Simulation summary

formula & space group & theory & temperature coefficient of resistivity at 300 K [% per K] & ρ(77 K) [micro-ohm cm] & resistivity of a 8 nm nanowire along the most favorable of the three axes at 300 K [micro-ohm cm] & electronic mean free path λ at T = 300 K weighted by contribution to the current [nm] & Drude lifetime τ_D at T = 300 K [fs] & Wiedemann–Franz electronic thermal conductivity at 300 K [W/m·K] \\
\hline
Ba2Mg17 & R-3m, #166 & r²SCAN & 0.37 & 4.9 & 50 & 7.1 & 13 & 22 \\
BaPtSi & P213, #198 & PBEsol + SOC & 0.37 & 7.0 & 91 & 12 & 24 & 17 \\